DFT results

With HSE06-D3(BJ)//r2SCAN+rVV10, we obtain for the reaction In-O-H* + AlMe3 → In-O-AlMe2* + CH4 (next cycle's ligand exchange; following O-H* + InMe3 → O-InMe2* + CH4 and then O-InMe2* + H2O → O-InMe(OH)* + CH4 and then O-InMe(OH)* + H2O → O-In(OH)2* + CH4; the grafted In is bonded to one O and one OH of the surface) on α-cristobalite SiO2(101) surface with 4.9 single silanol groups/nm² (lateral cell size 1.63 nm²) (remark: not checked against measurements; the starting surface has a lower form) a reactant adsorption energy (negative if bound) of -1.84 eV, a ΔE from infinitely separated reactants to infinitely separated products of -2.15 eV, a pre-desorption reaction energy E_rxn (vs. separated reactants) of -2.35 eV and an energy required to desorb the gaseous product of 0.20 eV.